DFT results

At the LDA level, AlN with 8.33% cation-site B doping in the layered-hexagonal (h-BN-type) phase, layers held planar (Al₄₄B₄N₄₈ SQS supercell, one configuration, coherent with wurtzite (0001) at +2% biaxial strain) (remark: not checked against measurements) shows a lattice constant a of 3.107 Å and a lattice constant c of 4.380 Å.

At the LDA level, the Ruddlesden-Popper phase Sr₄Ti₃O₁₀ ((001) film at -0.5% biaxial strain, space group Cmce, the ideal Ruddlesden-Popper cell's axes a ≤ b) (remark: not checked against measurements) shows a lattice constant a of 3.830 Å, a lattice constant b of 3.830 Å, a lattice constant c of 27.871 Å, a volume per formula unit of 204.40 Å³ and a mean bond angle at the anions that join octahedra of 174.9 degrees.

According to r2SCAN, HfO₂ (polar orthorhombic Pca2₁) doped with Mg on 3.12% of the cation sublattice and charge-balanced by vacancies on 1.56% of O sites ((001) growth plane, -2% biaxial strain, disorder represented by a single quasi-random Hf₃₁MgO₆₃ supercell) (remark: not checked against measurements) has a lattice constant a of 5.134 Å, a lattice constant b of 4.927 Å and a lattice constant c of 5.134 Å.

According to PBEsol, Ge-doped Pca21 ZrO₂, 6.25% of cation sites, with (010)-layered dopants occupying adjacent cation planes in sequence (Zr₃₀Ge₂O₆₄ periodic cell, no epitaxial constraint, relaxed lattice) (remark: not checked against measurements) has a lattice constant a of 5.270 Å, a lattice constant b of 5.041 Å and a lattice constant c of 5.063 Å.

According to LDA, sphalerite-structure AlN:Gd (25 at.% of cations) (cell and ions relaxed to zero stress, single Al₃₆Gd₁₂N₄₈ SQS cell) (remark: not checked against measurements) has a lattice constant a of 4.561 Å.

According to PBEsol, the Zr-Cd compound Zr₂Cd in I4/mmm has a lattice constant a of 3.036 Å and a lattice constant c of 13.882 Å.

At the r2SCAN level, the Ti-Al compound TiAl in P4/mmm (L10 structure) shows a lattice constant a of 3.975 Å and a lattice constant c of 4.062 Å.

At the PBEsol level, the Ruddlesden-Popper phase Sr₂TiO₄ ((001) film at +2% biaxial strain, space group Fmm2, the ideal Ruddlesden-Popper cell's axes a ≤ b) (remark: not checked against measurements) shows a lattice constant a of 3.949 Å, a lattice constant b of 3.949 Å, a lattice constant c of 12.335 Å, a volume per formula unit of 96.20 Å³ and a mean bond angle at the anions that join octahedra of 178.4 degrees.

At the PBEsol level, TiO₂:Al,Ta (rutile, 1 Al_Ti + 1 Ta_Ti in 16 f.u.) (lowest arrangement found, stress-free, space group Fmmm, the ideal rutile cell's axes a ≤ b) (remark: not checked against measurements) shows a lattice constant a of 4.591 Å, a lattice constant b of 4.591 Å, a lattice constant c of 2.941 Å, a volume per formula unit of 31.00 Å³ and a largest deviation of a cell angle from 90° of 0.1 degrees.

According to r2SCAN, wurtzite-structure AlN containing 8.33 at.% magnesium and 8.33 at.% titanium relative to total cations ((0001) growth plane, +1% biaxial strain, disorder represented by a single quasi-random Al₄₀Mg₄Ti₄N₄₈ supercell) (remark: not checked against measurements) has a lattice constant a of 3.182 Å and a lattice constant c of 4.950 Å.

At the HSE06 level, w-AlN with 8.33% Y on the cation sublattice, ordered as complete columns parallel to c (Al₄₄Y₄N₄₈ periodic cell, no epitaxial constraint, relaxed lattice) (remark: not checked against measurements) shows a lattice constant a of 3.163 Å and a lattice constant c of 5.021 Å.

At the r2SCAN level, ZrO₂ (polar orthorhombic Pca2₁) doped with Y on 18.8% of the cation sublattice and charge-balanced by vacancies on 4.69% of O sites (cell and ions relaxed to zero stress, single Zr₂₆Y₆O₆₁ SQS cell) (remark: the polar phase is strongly distorted; a more distorted form of the stress-free polar phase is lower) shows a lattice constant a of 5.258 Å, a lattice constant b of 5.139 Å and a lattice constant c of 5.175 Å.